First-principles data

Crystal	Space group	Theory	Remark	Energy of formation [eV per atom]
TiNb5In2	I4/mmm	HSE06	-	-0.06
BaHfBi<sub>2</sub>	R-3m, rhombohedral	PBEsol	-	-0.53
As<sub>4</sub>S<sub>3</sub>O	P1, triclinic	HSE06+D3(BJ)	doubtful: it includes the strain energy of another functional's geometry	-0.20
Cu<sub>3</sub>AlNi<sub>2</sub>O<sub>6</sub>	C2/m, monoclinic	SCAN+rVV10	doubtful: it includes the strain energy of another functional's geometry	-1.52
CdGaSbTe	R3m, rhombohedral	PET-OMAD-S (machine-learned potential)	-	-0.23
V<sub>2</sub>TaSi<sub>2</sub>	P4/mbm, tetragonal	PBEsol	-	-0.55
Hg4SeTe3	Amm2	PET-OMAD-S (machine-learned potential)	-	-0.14
CrCu<sub>5</sub>	Cmmm, orthorhombic	MACE-MPA-0 (machine-learned potential)	not the ground state	0.15
ScAuS<sub>2</sub>	R3m, rhombohedral	r2SCAN	-	-1.28
NbAl5	Cm	PBEsol	-	-0.15
MgScPt2Ga2	P-3m1	r²SCAN+rVV10	doubtful: it includes the strain energy of another functional's geometry	-0.94
Li2CdGeS3Se	Cm	optPBE-vdW	-	-0.94